Computed values

Calculations on trigonal MgSe2 in P-3m1, trigonal with LDA (VWN) (remark: doubtful) yield an average DOS within approximately ±0.2 eV of the Fermi level of 0.678 states/eV per atom.
Calculations on tetragonal ZnPb4S2Se3 in I-4m2, tetragonal with SevenNet-l3i5 (machine-learned potential) yield a V/N of 35.0 Å3/atom.
Calculations on rutile vanadium(IV) oxide with PBEsol+SOC yield a magnetic moment per atom of 0.33 Bohr magnetons per atom.
With MS-B86bl, we obtain for tetragonal ZrAgGe2 in P4/nmm, tetragonal (remark: doubtful: it includes the strain energy of another functional's geometry) an enthalpy of formation of -0.46 eV atom⁻¹.
Calculations on Cr5B3 in I4/mcm (+2.25% shear strain between [001] and [100]) with DFT (LDA) yield an average DOS within approximately ±0.4 eV of the Fermi level of 0.825 states/eV per atom.
With DFT-r2SCAN, we obtain for orthorhombic ordered TaGa0.75Al0.25 in Pmm2, orthorhombic a maximum first-shell bond length around gallium of 2.925 Å.
Calculations on NaC2N3 in Pnma (on the lattice of AgC2N3) with LC-ωPBE yield a calculated Eg of 10.98 eV.
With r2SCAN+rVV10, we obtain for orthorhombic ordered Ge0.375Si0.625 in Fmm2, orthorhombic (remark: doubtful: it includes the strain energy of another functional's geometry) an enthalpy of formation of 0.01 eV atom⁻¹.
With DFT-r2SCAN, we obtain for CoNiInSb in Pmma (-3% biaxial strain in the (100) plane) a magnetic moment per atom of 0.15 Bohr magnetons per atom.
Calculations on B4NP2As in Pmm2 (at 3 GPa) with HSE06+D3(BJ) yield a V/N of 12.9 Å3/atom.
With DFT-PBEsol, we obtain for hexagonal ScTiRu in P-62m, hexagonal a calculated Eg of 0.00 eV.
With DFT-r2SCAN, we obtain for CoAg3 in Pm-3m a V/N of 16.2 Å3/atom.
Calculations on tetragonal Cr3Rh4 in I4/mmm, tetragonal (+3% biaxial strain in the (001) plane) with PET-OMat-S (machine-learned potential) yield a V/N of 13.5 Å3/atom.
With DFT-PBEsol, we obtain for cubic perovskite BaNbO3 in Pm-3m, cubic an average DOS within approximately ±0.2 eV of the Fermi level of 0.246 states/eV per atom.
Calculations on rhombohedral Ta2Co3NiSi6 in R3m, rhombohedral (at 12 GPa) with DFT-r2SCAN yield a V/N of 13.0 Å3/atom.
Calculations on tetragonal CaLaSe2 in P4/mmm, tetragonal (+1.5% biaxial strain in the (001) plane) with HSEsol+SOC yield a V/N of 27.2 Å3/atom.
Calculations on cubic CoO (cobaltous oxide) in F-43m, cubic (spins parallel) with WC yield a magnetic moment per atom of 0.91 Bohr magnetons per atom.
With rev-vdW-DF2, we obtain for monoclinic LiBiS in P2_1/m, monoclinic a V/N of 24.4 Å3/atom.
Calculations on monoclinic MoTa2Nb4 in C2/m, monoclinic (at 3 GPa) with PET-MAD-S 1.6 (machine-learned potential) yield a V/N of 17.5 Å3/atom.
With r2SCAN50, we obtain for orthorhombic TiSiC2 in Pmc2_1, orthorhombic a calculated Eg^dir of 4.008 eV.
With DFT-r2SCAN, we obtain for Ca3In2O6 in I4/mmm (at 6 GPa) a calculated Eg^dir of 2.607 eV.
Calculations on trigonal CdZn2O3 in P3m1, trigonal with DFT-r2SCAN yield a ρ of 6.077 g/cm³, an average nearest-neighbor distance of 1.996 Å, an a of 3.316 Å, a lattice constant c of 8.355 Å and an average distance from the Cd site to its 4 nearest neighbors of 2.171 Å.
Calculations on monoclinic Na2HgSiSe3Te in Cm, monoclinic with DFT-r2SCAN (remark: doubtful: it includes the strain energy of another functional's geometry) yield an enthalpy of formation of -0.71 eV atom⁻¹.
With DFT-PBEsol, we obtain for tetragonal Pb2HfNbSe6 in P4/mmm, tetragonal an enthalpy of formation of -0.49 eV atom⁻¹.
Calculations on a 2D sheet of ordered NbS1.5Te0.5 with WC (remark: doubtful) yield a work function Φ of 5.70 eV.
Calculations on Ta3Nb2Rh in P4/mmm with SevenNet-l3i5 (machine-learned potential) yield a bulk modulus B0 of 210 GPa.
Calculations on Li2MgBr4 in Cmmm (+1.6% uniaxial strain along [010]) with DFT-HSE06 yield a calculated Eg^dir of 5.825 eV, a strain energy per atom of 0.467 meV per atom and a σ (uniaxial, tension positive) of 0.394 GPa.
With r2SCAN+D3(BJ), we obtain for monoclinic ordered Al3Te3.5Se0.5 in Pm, monoclinic (at 0.5 GPa) (remark: doubtful: the average over energy may be far from the value at the Fermi level itself, and can even change the other way) an average DOS within approximately ±0.4 eV of the Fermi level of 0.185 states/eV per atom.
Calculations on trigonal ordered GaTe0.5S0.5 in P3m1, trigonal (P3m1 order with 17% unlike pairs) with r2SCAN+D3(BJ) yield an enthalpy of formation of -0.54 eV atom⁻¹.
Calculations on tetragonal LaSb2O4Cl in P4/mmm, tetragonal with DFT-HSE06 yield an average electron effective mass of 0.30 m_e.
Calculations on tetragonal MnPtCu2 in P4/mmm, tetragonal (at 2.5 GPa) with CHGNet 0.3.0 (machine-learned potential) yield a V/N of 13.1 Å3/atom.
Calculations on trigonal Sr3PbTi2O9 in P-3m1, trigonal with MACE-MPA-0 (machine-learned potential) yield a lowest q = 0 optical phonon frequency ν_opt (minus sign if imaginary) of -108.5 1/cm.